Crystal; Space group; Case; Method; Result
Fe6Ge2P (10-10) surface; P-62m, hexagonal; 10.9 Å thick layer; DFT-r2SCAN; "mean distance to the nearest neighbour 2.342 Å; distance between the film's outermost nuclei 9.775 Å; shortest distance between two atoms 2.203 Å"
AuO (gold oxide); I41/a, tetragonal; S_O center, substituted fraction x = 1/16; DD-RSH-CAM; "calculated widest gap near the Fermi level 1.265 eV; calculated gap between filled and empty levels 1.265 eV"
Ti-Nb-Sn compound Ti2NbSn; P4/mmm, tetragonal; neutral Ti_Sn center, 32-atom supercell; MS-PBEl; density of states within about 0.4 eV of the Fermi level 0.965 states/eV per atom
Y3Sn3Ge (yttrium tin germanide); Cmcm, orthorhombic; -; PET-MAD-S 1.6 (machine-learned potential); "shear modulus (Hill average) 36.79 GPa; Young's modulus (Hill average) 91.85 GPa; highest zone-centre vibration of the computed cell 188.4 cm⁻¹; Poisson's ratio (Hill average) 0.248; longitudinal speed of sound in a polycrystal 4.187 km/s; transverse speed of sound in a polycrystal 2.422 km/s"
Nb-Pd compound Nb2Pd; Fmmm, orthorhombic; (100) surface plane, 5.4 Å thick layer; DFT-HSE06; density of states within about 0.2 eV of the Fermi level 0.535 states/eV per atom
Sn3Si13 (tin silicide); Cm, monoclinic; neutral Va_Sn center (site 1 of 3), 32-atom supercell; DFT-HSE06; calculated gap between filled and empty levels 0.000 eV
Co-Au-Ag-In compound CoAu2AgIn; P3m1, trigonal; (11-20) surface plane, 6.5 Å thick layer; HISS; calculated band gap 0.00 eV
HfSnS2Te2; P3m1; neutral Te vacancy (site 2 of 4), 36-atom cell; r2SCAN+D3(BJ); density of states within about 0.4 eV of the Fermi level 0.368 states/eV per atom